Calculated properties

YbMn$_2$Sb$_2$ (P$\bar{3}$m1, No. 164), -3% biaxial (0001) strain at constant perpendicular cell length
functional: SevenNet-l3i5 (machine-learned potential)
strain energy: 7.616 meV/atom
mean in-plane stress (negative in compression): -1.409 GPa

WGeSiO6 (P2), +1.6% biaxial strain in the (010) plane
functional: rev-vdW-DF2
strain energy: 2.130 meV/atom
mean in-plane stress (negative in compression): 1.348 GPa

TiZrN2 (P-6m2), +2% biaxial strain in the (10-10) plane
functional: PET-OMat-S (machine-learned potential)
volume: 11 Å^3/atom

TlGaBi$_2$ (P4/mmm, No. 123)
functional: SevenNet-0 (machine-learned potential)
volume: 30 Å^3/atom

CuScS$_2$ (I$\bar{4}$2d, No. 122)
functional: DFT (LDA)
directionally averaged hole effective mass (harmonic mean): 1.343 m₀

Pt2NCl (P42), +1% biaxial strain in the (001) plane
functional: DFT-PBE
out-of-plane strain normal to (001): -0.632 %

half-Heusler HfPtGe (F-43m)
functional: DFT-PBE
remark: doubtful
electron effective mass: 0.26 m₀

zincblende aluminium antimonide
functional: rSCAN
E$_{form}$: -0.3 eV per atom
measured: formation enthalpy -12.44 kcal/mol (sphalerite, 298 K, extrapolated from 800 K with constant ΔCp, solid-electrolyte emf)

TaSbO5 (Amm2)
functional: MACE-MPA-0+D3(BJ) (machine-learned potential)
remark: without LO-TO splitting
ω$_{max}$(Γ): 874 cm-1

HfZrTi$_2$O$_8$ (I$\bar{4}$m2, No. 119)
functional: RPBE+U
volume: 13 Å^3/atom

Na2HCl (R-3m)
functional: DFT (LDA)
remark: without LO-TO splitting
ω$_{max}$(Γ): 680 cm-1

InGaAlP3 (Cm)
functional: PET-OMAD-S+D3(BJ) (machine-learned potential)
VRH shear modulus G: 36.91 GPa
Hill-averaged Young's modulus: 96.05 GPa
ν$_H$: 0.301
hardness (Vickers, empirical estimate): 5.573 GPa
polycrystalline longitudinal sound velocity: 5.721 km/s
transverse elastic wave velocity in the polycrystal: 3.052 km/s

PtAs2 (P-3m1)
functional: PBE+D3(BJ)
crystallographic density D$_x$: 10.59 g/cc
average nearest-neighbour interatomic distance: 2.532 angstrom
a-axis lattice constant: 3.580 angstrom
lattice parameter c: 4.872 angstrom
avg. NN distance at the As site (3 neighbors): 2.532 angstrom
measured: PtAs2 (sperrylite, Pa-3): density 10.58 g/cm³ (298 K)

WMoTe$_4$ (P$\bar{6}$m2, No. 187), +0.5% isotropic strain within the (0001) plane
functional: optB88-vdW
directionally averaged hole effective mass (harmonic mean): 1.263 m₀
strain energy: 0.623 meV/atom
mean in-plane stress (negative in compression): 0.716 GPa

KFeTe2 (C2/c), +3% biaxial strain in the (010) plane, other dimensions held
functional: DFT-PBEsol
remark: doubtful: it includes the strain energy of another functional's geometry
strain energy: 23.94 meV/atom

Mo9PtNiCu (P4mm)
functional: DFT (LDA)
remark: doubtful: it includes the strain energy of another functional's geometry
E$_{form}$: 0.1 eV per atom

InAlPSb (Pmm2)
functional: DFT (r2SCAN)
remark: without LO-TO splitting
ω$_{max}$(Γ): 365 cm-1

Cd$_5$Se$_2$Te$_3$ (C2/m, No. 12)
functional: DFT-PBE
remark: doubtful
density of states within about 0.2 eV of the Fermi energy: 0.329 states/eV per atom

NbP (F-43m)
functional: DFT-PBEsol
volume: 21 Å^3/atom

Zr$_4$AlN$_3$ (P6$_3$/mmc, No. 194), pressurized to 10 GPa
functional: DFT (LDA)
density of states within about 0.4 eV of the Fermi energy: 0.241 states/eV per atom

GeSb$_2$Se$_2$Te$_2$, atomically thin sheet
functional: WC
remark: doubtful: the k-points may have missed a band edge, or a crossing of bands
calculated E$_{gap}$: 0.6 eV

BaSrAs (Imm2, No. 44)
functional: MACE-MPA-0 (machine-learned potential)
incompressibility: 26 GPa

LiFeAs$_2$O$_7$ (C2, No. 5), at the lattice parameters of LiAlAs$_2$O$_7$
functional: DFT-PBEsol
magnetic moment: 0.5 μB per atom

germanium(II) sulfide, atomically thin sheet, isotropic in-plane strain of +0.75%
functional: DFT-PBE
average nearest-neighbour interatomic distance: 2.421 angstrom
thickness t measured between outermost atomic centres: 2.547 angstrom
smallest first-neighbour distance of sulfur: 2.421 angstrom
longest S bond length in the first coordination shell: 2.472 angstrom